Compound	System	Method	Remark	Transition-state energy (relative to the separated reactants) [eV]	Activation barrier (from the adsorbed state) [eV]
a-SiO₂ with an OH site density of 4.1 sites/nm²	reaction [C6H5O]* + Ru(tmm)(CO)3 → [C6H5O]Ru(tmm)(CO)2* + CO (Ru(tmm)(CO)3 = tricarbonyl(trimethylenemethane)ruthenium) at a full inhibitor layer of phenol (bound by phenol + OH* → C6H5O* + H2O; 4.1 per nm²), 1.45 nm² of surface per supercell	HSE06-D3(BJ)//r2SCAN+rVV10	not checked against measurements; from a constrained structure, not a true saddle; one patch of a glass that a learned potential made; the slab has a lower form	4.27	4.81